Computed values

Formula, Symmetry, Case, Theory, Remark, Result
amorphous In-Ga-Zn oxide (In:Ga:Zn = 1:4:1), -, "O atom (bonded to 1 In and 2 Ga at 1.80 to 2.31 Å), defect-free, quenched sample 6", r2SCAN with semicore states, "such values missed their lab check; a learned potential made the glass; the sign means little, as η is near 1", quadrupole coupling C_Q of ¹⁷O -5.29 MHz
short-circuited Pt(111)/wurtzite Al0.67Sc0.33N(0001)/Pt(111) capacitor, -, "8 cation planes thick, ordered alloy with zigzag chains of the rarer cation, fcc Pt strained to fit the film, abrupt single-domain model, polarized from bottom to top, with one added H atom in the top electrode, one per 55 Å², neutral cell", r2SCAN+rVV10, not checked against measurements, distance from the added H to the nearest Pt (after relaxation) 1.69 Å
amorphous In-Ga-Zn-O (In:Ga:Zn = 10:1:1), -, "In atom (bonded to 5 O; 3.54 Å from the defect) (the higher in coupling of 2 such) at an O vacancy (charge 0; the missing O was bonded to 3 In and 1 Ga; nearest metals Ga at 1.7 Å, In at 1.9 Å, In at 2.4 Å, In at 2.9 Å and In at 3.5 Å)", r2SCAN, "such values missed their lab check, which had only other elements; a learned potential made the glass", quadrupole coupling C_Q of ¹¹⁵In -151 MHz; field-gradient asymmetry η 0.78
atomic hydrogen on the aluminum/cobalt-terminated CoAl(110) surface precovered with chlorine at 6.6 atoms/nm², -, 0.91 nm² surface supercell, rev-vdW-DF2, this method missed its lab check on clean surfaces, formation energy (against H2(g)) -0.48 eV; change in adsorption energy from the clean surface (positive if weaker) 0.26 eV
hydrogen-terminated germanium (100)-(2×1) with one hydrogen atom at each end of every dimer, -, "band of the N-C stretch of CH2 bonded to C and N (mixed with the rock of CH3 bonded to N; the higher in wavenumber of 2 such; one mode per cell) at the reacting site after the step Ge-H* + Hf(NEtMe)4 → Ge-Hf(NEtMe)3* + HNEtMe, 1.3 nm² supercell", PBEsol, "not checked against measurements; the product may have lower forms; rough, from few k-points", "infrared intensity (per cell, summed over both in-plane directions) 78 km/mol"
(CH3)2NNH2 on CH2CHCH2/Ir(111) at a precoverage of 2.9 CH2CHCH2/nm², -, 1.03 nm² surface supercell, rev-vdW-DF2, -, shortest bond from adsorbate N to surface Ir 2.12 Å; C-N bond length within the adsorbate 1.47 Å; N-N bond length within the adsorbate 1.48 Å
amorphous ternary oxide containing gallium and zinc in a mole ratio of 1 to 2, -, "O atom (of a hydroxyl; neighbours Ga at 1.90 Å (which has 4 O), Ga at 2.24 Å (5 O), Zn at 2.28 Å (4 O); H at 0.979 Å; 0.98 Å from the defect) at interstitial H (charge +1; as a hydroxyl; nearest metals Ga at 2.4 Å, Zn at 2.5 Å, Zn at 2.5 Å, Zn at 2.7 Å and Zn at 2.7 Å)", HSE06 ΔSCF on r2SCAN geometries, "a learned potential made the glass; includes a lasting rearrangement of the glass; without the cell's charged background, about 0.2 eV higher per unit of positive charge", core-level O 1s binding-energy shift (relative to its element's mean in the defect-free film) 1.39 eV
F-43m AlP host with silicon incorporated at 1.56% of the aluminum lattice positions (3.8×10²⁰ cm⁻³), -, "periodic charge-neutral doping, pristine r2SCAN lattice constants, SOC not included", HSE06 on r2SCAN geometries, this method missed its lab check, Fermi level above the valence band edge 2.478 eV; optical effective mass of the electrons 0.381 m_e; unscreened plasma energy 1.17 eV
Cl/Ta(110) with 9.8 Cl atoms nm⁻² adsorbed on the originally clean surface, -, "removal of one surface atom as TaCl3(g), surface unit cell of 0.92 nm²", rev-vdW-DF2//r2SCAN+rVV10, not checked against measurements; an upper bound, "removal energy (at the easiest site found, with any ligands taken from the surface) 6.86 eV"
bixbyite In2O3, Ia-3, "Tc on In's site, charge +1, spin 3/2, on the In site with 6 O at a mean 2.18 Å, about S6 symmetry, nucleus: In with 6 O at 2.12 to 2.22 Å, 3.84 Å from the atom with the most spin, mean of 6 alike", HSE06, -, quadrupole coupling eQVzz/h of ¹¹⁵In -122 MHz; field-gradient asymmetry η 0.55; net spin on the atom (in its Voronoi cell) 0.002 electrons; net s spin on the atom (in its PAW sphere) 0.002 electrons; net p spin on the atom (in its PAW sphere) 0.001 electrons
cubic MgO (magnesium oxide), "Fm-3m, #225", "B incorporated on the Mg sublattice complexed with Na incorporated on the Mg sublattice, charge -1, spin 1/2, about Cs symmetry, nucleus: O with 6 Mg at 2.05 to 2.12 Å, 4.2 Å from the atom with the most spin, mean of 2 alike", HSE06, -, isotropic ¹⁷O hyperfine coupling a -6.95 MHz; axial ¹⁷O hyperfine coupling b (A∥ = a + 2b) -0.34 MHz; quadrupole coupling eQVzz/h of ¹⁷O -0.26 MHz; field-gradient asymmetry η 0.42; net spin on the atom (in its Voronoi cell) 0.003 electrons; net s spin on the atom (in its PAW sphere) 0.001 electrons
PbTiO3 perovskite, -, "coherently strained (110) film, biaxial ε_∥ = 0%, P1 symmetry, referred to pseudocubic axes with b ≥ a", LDA, "not checked against measurements; the cell is polar, so this may be a frozen ferroelectric's response", ionic polarization from formal charges 46.4 μC/cm²